DFT results

1. In5PAs4 in I-4m2: AM05 (remark: doubtful: it includes the strain energy of another functional's geometry) formation energy -0.2 eV/atom
2. C3Si2Sn in Cm, monoclinic: PBEsol formation energy 0.8 eV/atom
3. SnZnSeTe in R3m: PBEsol volume per atom 24 Å3/atom
4. CaO, biaxially strained by +1% in the (001) plane: PBEsol+D4 minimum optical phonon frequency ω_min at the Γ point (imaginary modes negative) 255.3 cm^-1, mean high-frequency relative permittivity 3.854 [experiment: unstrained CaO (Fm-3m): electronic permittivity 3.28 (square of refractive index)]
5. SnBi2Te4 in Cccm: PBE calculated energy band gap 0.0 eV
6. WC-type CMo: PBEsol density 8.810 g/cm^3, mean distance to the closest neighbouring atom 2.182 Å, a-axis lattice constant 2.892 Å, lattice parameter c 2.809 Å, ⟨dNN⟩ (Mo site, 6-fold coordination) 2.182 Å [experiment: density 8.774 g/cm³ (WC type, 298 K, theoretical, from lattice constants), a = 2.901 Å (γ, hexagonal)]
7. AlAuO3 in C2/c, monoclinic: SevenNet-0 (machine-learned potential) formation energy -1.4 eV/atom
8. BiNbO6Sr2 in P4/mmm, tetragonal, lattice fixed to that of Sr2InNbO6: PBEsol DOS within ~0.2 eV of EF 0.229 states/eV per atom
9. GeSn4 in R-3m, rhombohedral, uniaxial strain ε = +2.4% along [010]: r2SCAN calculated energy band gap 0.0 eV
10. Ti2IrCo2Al in Amm2, +0.75% biaxial strain in the (100) plane: PET-OMat-S (machine-learned potential) volume per atom 14 Å3/atom
11. HgO2Sb in R-3m, rhombohedral: PBEsol (remark: doubtful: it relaxed to a cell whose proportions differ from the given one's by over 8%) formation energy -0.5 eV/atom
12. Ge2SiSn in P-4m2, tetragonal, biaxially strained by +2% in the (001) plane: PBE a-axis lattice constant 4.249 Å, lattice parameter c 5.832 Å, density 4.606 g/cm^3, mean distance to the closest neighbouring atom 2.540 Å, shortest Ge–neighbor distance in the first coordination shell 2.501 Å, maximum first-shell bond length around germanium 2.657 Å
13. Ru, (0001)-plane biaxial strain: +2%, cell clamped out of plane: CHGNet 0.3.0 (machine-learned potential) (remark: without LO-TO splitting) highest Γ-point phonon frequency 127 cm^-1
14. C6Si5Zr in P3m1, trigonal: SevenNet-0 (machine-learned potential) formation energy -0.2 eV/atom
15. AlAsGaP in Pmm2, orthorhombic, biaxially strained by -0.5% in the (001) plane: LDA volume per atom 21 Å3/atom
16. BiSSbTe2 in Pm, monoclinic: PBEsol (remark: doubtful: the gap is so narrow that the bands may be inverted) electron effective mass 0.15 m_0
17. BaSrTi2O6 in P4/mmm, +2% uniaxial strain along [110]: PBE volume per atom 13 Å3/atom
18. delafossite AgN2Ta, (0001)-plane biaxial strain: +2%, cell clamped out of plane: PBE electron effective mass 0.37 m_0
19. GeHgN2 in P-6m2, hexagonal, lattice fixed to that of HgSiN2: vdW-DF (remark: doubtful) total DOS at the Fermi energy 0.418 states/eV per atom
20. Li2MnO8V3 in R3m, rhombohedral: PBE volume per atom 10 Å3/atom
21. NiPt7Si8 in Pm: PBEsol (remark: doubtful: it includes the strain energy of another functional's geometry) formation energy -0.7 eV/atom
22. N6Ta5V in P-62m, hexagonal: r2SCAN formation energy -1.3 eV/atom
23. In4B4As3Sb5 in Pmm2: PBEsol formation energy 0.3 eV/atom
24. LuDyFe4 in F-43m, -2.4% biaxial strain in the (001) plane: SCAN net magnetic moment μ 0.5 μ_B/atom